[PBEsol on r2SCAN+rVV10 geometries] short-circuited Mo(110)/ZrO2(001)/Mo(110) capacitor with a polar Pca2_1 film, 8 cation planes thick, bcc Mo strained to fit the film, abrupt single-domain model, polarization counted from cubic fluorite, with 1/2 F added for each outermost cation at its top interface, polarized away from the top interface (remark: not checked against measurements; includes any change in the interface's reconstruction): energy change from the stoichiometric interface (relative to F2 at 0 K, uncorrected) = -3.73 eV per F added
[PBEsol with a finer k-mesh on r2SCAN+rVV10 geometries] FE Hf0.5Zr0.5O2(111) (Pca2_1) between (111)-oriented iridium plates with no voltage across them, 6 cation planes thick, ordered alloy, fcc Ir strained to fit the film, abrupt single-domain model, polarization counted from cubic fluorite, with 1/2 F added for each outermost cation at its top interface, polarized away from the top interface (remark: not checked against measurements; includes any change in the interface's reconstruction): energy change from the stoichiometric interface (relative to F2 at 0 K, uncorrected) = -2.38 eV per F added